Computed values

Crystal	Functional	Remark	Result
GaSb/Hg$_{0.1875}$Cd$_{0.8125}$Se heterojunction on Hg$_{0.1875}$Cd$_{0.8125}$Se(110)	HSE06+SOC	-	ΔE$_{v}$ (first layer relative to the second layer) 1.248 eV; calculated band gap of the first layer 0.554 eV; calculated band gap of the second layer 1.040 eV
GaAs$_{0.6875}$P$_{0.3125}$/Ge$_{0.9375}$Sn$_{0.0625}$ heterojunction on GaAs(110)	HSE06+SOC	-	ΔE$_{v}$ (first layer relative to the second layer) -0.813 eV; calculated band gap of the first layer 1.505 eV; calculated band gap of the second layer 0.483 eV
SrHfO$_{3}$/La$_{0.5}$Bi$_{0.5}$InO$_{3}$ heterojunction on La$_{0.5}$Bi$_{0.5}$InO$_{3}$(001)	a dielectric-dependent hybrid+SOC	-	ΔE$_{v}$ (first layer relative to the second layer) -0.969 eV; calculated band gap of the first layer 6.425 eV; calculated band gap of the second layer 3.988 eV
Al$_{0.9375}$Ga$_{0.0625}$P$_{0.0625}$Sb$_{0.9375}$/MgS$_{0.4375}$Se$_{0.0625}$Te$_{0.5}$ heterojunction on AlSb(110)	HSE06+SOC	-	ΔE$_{v}$ (first layer relative to the second layer) 1.440 eV; calculated band gap of the first layer 1.458 eV; calculated band gap of the second layer 2.649 eV
Ba$_{0.5}$Sr$_{0.5}$Hf$_{0.5}$Ti$_{0.5}$O$_{3}$/La$_{0.5}$Y$_{0.5}$ScO$_{3}$ heterojunction on GdScO$_{3}$(001)	a dielectric-dependent hybrid+SOC	-	ΔE$_{v}$ (first layer relative to the second layer) -0.199 eV; calculated band gap of the first layer 4.477 eV; calculated band gap of the second layer 6.345 eV
SrZrO$_{3}$/PbZr$_{0.25}$Hf$_{0.75}$O$_{3}$ heterojunction on Ba$_{0.5}$Pb$_{0.5}$ZrO$_{3}$(001)	a dielectric-dependent hybrid+SOC	-	ΔE$_{v}$ (first layer relative to the second layer) -1.157 eV; calculated band gap of the first layer 5.866 eV; calculated band gap of the second layer 3.062 eV
PbZrO$_{3}$/LaScO$_{3}$ heterojunction on SrSnO$_{3}$(001)	a dielectric-dependent hybrid+SOC	-	ΔE$_{v}$ (first layer relative to the second layer) 0.845 eV; calculated band gap of the first layer 3.392 eV; calculated band gap of the second layer 6.173 eV
Al$_{0.6875}$Ga$_{0.3125}$N/In$_{0.0625}$Al$_{0.9375}$N heterojunction on AlN(0001)	HSE06+SOC	this method failed a lab check: barrier for holes	ΔE$_{v}$ (first layer relative to the second layer) 0.086 eV
KTa$_{0.75}$Sb$_{0.25}$O$_{3}$/YInO$_{3}$ heterojunction on SrTiO$_{3}$(001)	a dielectric-dependent hybrid+SOC	-	ΔE$_{v}$ (first layer relative to the second layer) -0.711 eV; calculated band gap of the first layer 4.285 eV; calculated band gap of the second layer 4.898 eV
Ba$_{0.5}$Pb$_{0.5}$Hf$_{0.5}$Ti$_{0.5}$O$_{3}$/SrHf$_{0.5}$Ti$_{0.5}$O$_{3}$ heterojunction on KTaO$_{3}$(001)	a dielectric-dependent hybrid+SOC	-	ΔE$_{v}$ (first layer relative to the second layer) 0.808 eV; calculated band gap of the first layer 3.547 eV; calculated band gap of the second layer 4.735 eV
Ge/GaAs0.4375P0.5625 on GaAs(110)	HSE06+SOC	-	ΔE$_{v}$ (first layer relative to the second layer) 0.756 eV; calculated band gap of the first layer 0.711 eV; calculated band gap of the second layer 1.664 eV
Y$_{0.5}$Bi$_{0.5}$GaO$_{3}$/SrSnO$_{3}$ heterojunction on PbTiO$_{3}$(001)	a dielectric-dependent hybrid+SOC	-	ΔE$_{v}$ (first layer relative to the second layer) 1.669 eV; calculated band gap of the first layer 4.229 eV; calculated band gap of the second layer 4.632 eV
KTaO$_{3}$/LaSc$_{0.75}$In$_{0.25}$O$_{3}$ heterojunction on KTaO$_{3}$(001)	a dielectric-dependent hybrid+SOC	-	ΔE$_{v}$ (first layer relative to the second layer) -0.167 eV; calculated band gap of the first layer 3.775 eV; calculated band gap of the second layer 6.453 eV
SrZr0.5Ti0.5O3/SrHfO3 on SrZr0.5Ti0.5O3(001)	a dielectric-dependent hybrid+SOC	-	ΔE$_{v}$ (first layer relative to the second layer) 0.287 eV; calculated band gap of the first layer 4.598 eV; calculated band gap of the second layer 6.327 eV
Al$_{0.375}$Ga$_{0.625}$N/Al$_{0.6875}$Ga$_{0.3125}$N heterojunction on AlN(0001)	HSE06+SOC	this method failed a lab check: barrier for holes	ΔE$_{v}$ (first layer relative to the second layer) 0.245 eV
Mg$_{0.1875}$Zn$_{0.8125}$O/Cd$_{0.0625}$Zn$_{0.9375}$O heterojunction on Cd$_{0.0625}$Zn$_{0.9375}$O(0001)	HSE06+SOC	this method failed a lab check: barrier for holes	ΔE$_{v}$ (first layer relative to the second layer) -0.176 eV
In$_{0.5}$Ga$_{0.5}$As$_{0.0625}$P$_{0.9375}$/Zn$_{0.6875}$Cd$_{0.3125}$S$_{0.625}$Se$_{0.375}$ heterojunction on Ge(110)	HSE06+SOC	-	ΔE$_{v}$ (first layer relative to the second layer) 0.774 eV; calculated band gap of the first layer 1.863 eV; calculated band gap of the second layer 2.335 eV
SrSn$_{0.25}$Ti$_{0.75}$O$_{3}$/PbTiO$_{3}$ heterojunction on PbTiO$_{3}$(001)	a dielectric-dependent hybrid+SOC	-	ΔE$_{v}$ (first layer relative to the second layer) -1.077 eV; calculated band gap of the first layer 3.757 eV; calculated band gap of the second layer 2.467 eV
K0.5Ag0.5NbO3/K0.5Na0.5Nb0.25Sb0.75O3 on NaNbO3(001)	a dielectric-dependent hybrid+SOC	-	ΔE$_{v}$ (first layer relative to the second layer) 1.129 eV; calculated band gap of the first layer 2.497 eV; calculated band gap of the second layer 4.098 eV
β-Al$_{0.75}$In$_{0.5}$Ga$_{0.75}$O$_{3}$/β-Al$_{1.25}$In$_{0.5}$Ga$_{0.25}$O$_{3}$ heterojunction on β-Al$_{0.75}$In$_{0.5}$Ga$_{0.75}$O$_{3}$(−201)	a dielectric-dependent hybrid+SOC	this method failed a lab check: barrier for holes	ΔE$_{v}$ (first layer relative to the second layer) 0.217 eV
Ge/Zn$_{0.75}$Cd$_{0.25}$Se heterojunction on GaAs(110)	HSE06+SOC	-	ΔE$_{v}$ (first layer relative to the second layer) 1.401 eV; calculated band gap of the first layer 0.711 eV; calculated band gap of the second layer 1.978 eV
In$_{0.5}$Al$_{0.125}$Ga$_{0.375}$P/Zn$_{0.875}$Mg$_{0.125}$Se$_{0.75}$Te$_{0.25}$ heterojunction on GaAs(110)	HSE06+SOC	-	ΔE$_{v}$ (first layer relative to the second layer) 0.010 eV; calculated band gap of the first layer 2.082 eV; calculated band gap of the second layer 2.002 eV
In$_{0.0625}$Al$_{0.0625}$Ga$_{0.875}$As$_{0.625}$P$_{0.3125}$Sb$_{0.0625}$/Ge$_{0.9375}$Sn$_{0.0625}$ heterojunction on Ge(110)	HSE06+SOC	-	ΔE$_{v}$ (first layer relative to the second layer) -0.738 eV; calculated band gap of the first layer 1.421 eV; calculated band gap of the second layer 0.482 eV
NaTaO$_{3}$/La$_{0.5}$Bi$_{0.5}$ScO$_{3}$ heterojunction on GdScO$_{3}$(001)	a dielectric-dependent hybrid+SOC	-	ΔE$_{v}$ (first layer relative to the second layer) -0.896 eV; calculated band gap of the first layer 4.162 eV; calculated band gap of the second layer 3.787 eV